Formula, Symmetry, Theory, Remark, Result
cubic Au(111)/orthorhombic LiB3O5(100) interface, -, r2SCAN+rVV10, -, shortest distance across the interface 2.83 Å; potential step due to the interface dipole 0.482 eV
"tetragonal Rb2HgO2(110)/hexagonal BN(0001) interface, fit 2", -, r2SCAN+rVV10, -, work of separation 0.306 J m⁻²; shortest distance across the interface 3.27 Å; potential step due to the interface dipole 0.0510 eV
hexagonal InGaO3(11-20)/cubic BaZrO3(100) interface, -, r2SCAN+rVV10, -, work of separation 1.92 J m⁻²; shortest distance across the interface 2.08 Å; potential step due to the interface dipole 2.87 eV
"P4/mmm NbIr(100) on P63/mmc Ru(10-11), fit 4", -, r2SCAN+rVV10, -, work of separation 4.93 J m⁻²; shortest distance across the interface 2.38 Å; contact potential difference -1.14 eV
I-42d CaGeN2(110) on Fd-3m C(110), -, r2SCAN+rVV10, -, shortest distance across the interface 1.47 Å
"film of cubic Au(110) on orthorhombic PbO(100), fit 2", -, r2SCAN+rVV10 with HSE06 band edges, this method failed a lab check: a barrier's change between two metals on one substrate, Φ_Bn 1.21 eV; Φ_Bp 1.69 eV
orthorhombic PbCl2(001)/monoclinic Te2O5(100) heterostructure, -, r2SCAN+rVV10 with HSE06 band edges, -, VBM of PbCl2 relative to Te2O5 0.105 eV; CBM of PbCl2 relative to Te2O5 1.03 eV
Sn impurity in Ag at T = 650 K, -, DFT (r2SCAN), -, ΔG_seg (bulk → GB) -0.133 eV; E_seg at the most stable site -0.277 eV; volume change per solute atom 5.85 Å3
nickel platinum silicide (Ni2PtSi), #140, DFT (r2SCAN), -, formation energy -0.5 eV per atom
film of hexagonal WN(0001) on orthorhombic PdF4(100), -, r2SCAN+rVV10 with HSE06 band edges, this method failed a lab check: a barrier's change between two metals on one substrate, Φ_Bn 1.47 eV; Φ_Bp 1.48 eV
Ti2AlC on a GaAs(100) substrate, -, r2SCAN with HSE06 band edges, this method failed a lab check: a barrier's change between two contacts on one III–V crystal; this method failed a lab check: a barrier's change between two nitrides or other such compounds on Si or Ge, Φ_Bn 0.424 eV; Φ_Bp 0.802 eV
ErYAl2O6, Pmc21, DFT (r2SCAN), -, shear modulus μ 127 GPa; E-modulus 318 GPa
4H SiC(11-20)/hexagonal AlN(11-20) heterostructure, -, r2SCAN+rVV10 with HSE06 band edges, -, VBM of SiC relative to AlN 2.00 eV; CBM of SiC relative to AlN -0.502 eV
cubic YMg(110)/orthorhombic La2TiO5(010) interface, -, r2SCAN+rVV10, -, shortest distance across the interface 2.17 Å; potential step due to the interface dipole 2.04 eV
Pca21 HfO2(110) on F-43m InP(110), -, r2SCAN+rVV10, -, work of separation 0.867 J m⁻²; shortest distance across the interface 2.19 Å; potential step due to the interface dipole -1.13 eV
tetragonal V5Si3(110)/hexagonal Ru(0001) interface, -, r2SCAN+rVV10, -, work of separation 5.55 J m⁻²; shortest distance across the interface 2.39 Å; contact potential difference -1.06 eV